First-principles data

Compound & Case & Theory & Remark & Result \\
\hline
a-In–Ga–Zn–O with cation ratio In:Ga:Zn = 5:1:6 & O atom (neighbours Zn at 2.00 Å (which has 3 O), In at 2.09 Å (5 O), Zn at 2.17 Å (5 O), Zn at 2.19 Å (4 O); 2.9 Å from the defect) at an O vacancy (charge 0; the missing O was bonded to 2 In and 2 Zn; nearest metals In at 1.6 Å, Zn at 1.8 Å, Zn at 2.1 Å, In at 2.3 Å and Ga at 3.7 Å) & LAK on r²SCAN geometries & such values missed their lab check; a learned potential made the glass & ¹⁷O quadrupole coupling constant (C_Q) 4.78 MHz; quadrupolar asymmetry 0.46 \\
amorphous Ga-Zn mixed oxide with a molar Ga-to-Zn ratio of 1:2 & O atom (bonded to 4 Zn; 3.34 Å from the defect) at an O vacancy (charge +2; the missing O was bonded to 1 Ga and 3 Zn; nearest metals Ga at 2.1 Å, Zn at 2.2 Å, Zn at 2.4 Å, Zn at 3.1 Å and Zn at 3.1 Å) & DFT (r2SCAN) & such values missed their lab check; a learned potential made the glass & ¹⁷O quadrupole coupling constant (C_Q) 3.42 MHz; quadrupolar asymmetry 0.60 \\
amorphous In-Ga mixed oxide with a molar In-to-Ga ratio of 1:1 & O atom (bonded to 1 In and 2 Ga; 2.90 Å from the defect) at an O vacancy (charge 0; the missing O was bonded to 1 In and 2 Ga; nearest metals Ga at 1.5 Å, Ga at 1.6 Å, In at 2.3 Å, In at 3.5 Å and Ga at 3.6 Å) & HSE06 on r²SCAN geometries & such values missed their lab check; a learned potential made the glass; includes a lasting rearrangement of the glass & ¹⁷O quadrupole coupling constant (C_Q) 5.15 MHz \\
a-In–Ga–Zn–O with cation ratio In:Ga:Zn = 4:1:1 & O atom (bonded to 2 In and 1 Ga; 3.51 Å from the defect) at interstitial H (charge -1; as a hydroxyl; nearest metals In at 2.4 Å, Zn at 2.5 Å, In at 2.5 Å, In at 2.8 Å and In at 2.9 Å) & DFT (r2SCAN) & such values missed their lab check; a learned potential made the glass; metals trap two of the electrons, and in HSE06 such forms are almost never as stable as charge +1; includes a lasting rearrangement of the glass & ¹⁷O quadrupole coupling constant (C_Q) 5.66 MHz; quadrupolar asymmetry 0.22 \\
amorphous Ga-Zn mixed oxide with a molar Ga-to-Zn ratio of 2:1 & O atom (bonded to 2 Ga and 1 Zn; 3.96 Å from the defect) at interstitial H (charge -1; as a hydroxyl; nearest metals Ga at 2.4 Å, Zn at 2.4 Å, Ga at 2.7 Å, Ga at 2.9 Å and Ga at 2.9 Å) & HSE06 on r²SCAN geometries & such values missed their lab check; a learned potential made the glass; metals trap two of the electrons, and in HSE06 such forms are almost never as stable as charge +1; includes a lasting rearrangement of the glass & ¹⁷O quadrupole coupling constant (C_Q) 3.78 MHz \\
a-In–Ga–Zn–O with cation ratio In:Ga:Zn = 1:1:2 & O atom (bonded to 3 In at 2.04 to 2.09 Å), defect-free quenched configuration #5 & LAK on r²SCAN geometries & such values missed their lab check; a learned potential made the glass & ¹⁷O quadrupole coupling constant (C_Q) 5.65 MHz \\
amorphous In-Ga-Zn oxide (In:Ga:Zn = 1:3:6) & O atom (bonded to 2 Ga and 1 Zn; 3.71 Å from the defect) at an O vacancy holding two H (charge +2; as one H on metal and a hydroxyl; the missing O was bonded to 1 Ga and 3 Zn; nearest metals Ga at 1.7 Å, Zn at 2.0 Å, Zn at 2.1 Å, Zn at 2.4 Å and Ga at 3.3 Å) & DFT (r2SCAN) & such values missed their lab check; a learned potential made the glass; includes a lasting rearrangement of the glass & ¹⁷O quadrupole coupling constant (C_Q) 4.27 MHz; quadrupolar asymmetry 0.47 \\
amorphous InGaZnO4 of low density (5.53 g/cm³) & O atom (bonded to 3 In; 3.87 Å from the defect) at an O vacancy (charge 0; the missing O was bonded to 2 Ga and 3 Zn; nearest metals Zn at 1.7 Å, Ga at 1.7 Å, Ga at 2.3 Å, Zn at 2.4 Å and Zn at 2.5 Å) & LAK on r²SCAN geometries & such values missed their lab check; a learned potential made the glass & ¹⁷O quadrupole coupling constant (C_Q) 4.77 MHz \\
amorphous-phase In2O3 & O atom (bonded to 4 In; 3.45 Å from the defect) at interstitial H (charge -1; as a hydroxyl; nearest metals In at 2.6 Å, In at 2.7 Å, In at 2.7 Å, In at 2.8 Å and In at 2.9 Å) & HSE06 on r²SCAN geometries & such values missed their lab check; a learned potential made the glass; it may ionize in a larger cell; metals trap two of the electrons, and in HSE06 such forms are almost never as stable as charge +1 & ¹⁷O quadrupole coupling constant (C_Q) 2.48 MHz \\
a-In–Ga–Zn–O with cation ratio In:Ga:Zn = 2:1:2 & O atom (bonded to 4 In and 1 Zn; 3.89 Å from the defect) at interstitial H (charge -1; as H on metal; nearest metals Zn at 1.6 Å, In at 2.0 Å, Zn at 2.8 Å, Zn at 3.5 Å and Zn at 3.6 Å) & DFT (r2SCAN) & such values missed their lab check; a learned potential made the glass; usually not the lowest form at this charge; the sign means little, as η is near 1 & ¹⁷O quadrupole coupling constant (C_Q) -1.33 MHz; quadrupolar asymmetry 0.93 \\
amorphous Ga-Zn oxide (Ga:Zn = 1:5) & O atom (bonded to 4 Zn; 4.00 Å from the defect) at an O vacancy holding two H (charge +2; as one H on metal and a hydroxyl; the missing O was bonded to 4 Zn; nearest metals Zn at 2.1 Å, Zn at 2.2 Å, Zn at 2.3 Å, Zn at 2.8 Å and Zn at 3.7 Å) & HSE06 on r²SCAN geometries & such values missed their lab check; a learned potential made the glass & ¹⁷O quadrupole coupling constant (C_Q) 1.46 MHz \\
amorphous In-Ga mixed oxide with a molar In-to-Ga ratio of 1:5 & O atom (bonded to 1 In and 2 Ga; 3.43 Å from the defect) at interstitial H (charge +1; as a hydroxyl; nearest metals Ga at 2.3 Å, Ga at 2.6 Å, Ga at 2.6 Å, Ga at 2.7 Å and Ga at 2.9 Å) & LAK on r²SCAN geometries & such values missed their lab check; a learned potential made the glass & ¹⁷O quadrupole coupling constant (C_Q) 5.21 MHz \\
a-In–Ga–Zn–O with cation ratio In:Ga:Zn = 3:1:2 & O atom (bonded to 1 In, 1 Ga and 1 Zn; 3.55 Å from the defect) at interstitial H (charge -1; as a hydroxyl; nearest metals Zn at 2.2 Å, In at 2.5 Å, In at 2.7 Å, Ga at 3.3 Å and Ga at 3.3 Å) & DFT (r2SCAN) & such values missed their lab check; a learned potential made the glass; the structure isn't a minimum in HSE06; it may ionize in a larger cell; metals trap two of the electrons, and in HSE06 such forms are almost never as stable as charge +1; includes a lasting rearrangement of the glass & ¹⁷O quadrupole coupling constant (C_Q) 4.46 MHz; quadrupolar asymmetry 0.62 \\
a-In–Ga–Zn–O with cation ratio In:Ga:Zn = 1:4:1 & O atom (bonded to 3 Ga; 3.88 Å from the defect) (the lower in coupling of 2 such) at interstitial H (charge +1; as a hydroxyl; nearest metals In at 2.4 Å, Ga at 2.5 Å, Ga at 2.6 Å, Ga at 2.8 Å and Ga at 3.0 Å) & DFT (r2SCAN) & such values missed their lab check; a learned potential made the glass & ¹⁷O quadrupole coupling constant (C_Q) 4.94 MHz; quadrupolar asymmetry 0.19 \\
amorphous In-Zn mixed oxide with a molar In-to-Zn ratio of 1:1 & O atom (bonded to 3 In and 1 Zn at 1.98 to 2.17 Å), defect-free quenched configuration #3 & r²SCAN with semicore states & such values missed their lab check; a learned potential made the glass & ¹⁷O quadrupole coupling constant (C_Q) 1.95 MHz \\
amorphous-phase Ga2O3 & O atom (bonded to 3 Ga; 2.85 Å from the defect) at an O vacancy holding one H (charge -1; as H on metal; the missing O was bonded to 3 Ga; nearest metals Ga at 1.6 Å, Ga at 1.9 Å, Ga at 2.4 Å, Ga at 3.2 Å and Ga at 3.5 Å) & DFT (r2SCAN) & such values missed their lab check; a learned potential made the glass; metals trap two of the electrons, and in HSE06 such forms are almost never as stable as charge +1 & ¹⁷O quadrupole coupling constant (C_Q) 5.39 MHz; quadrupolar asymmetry 0.54 \\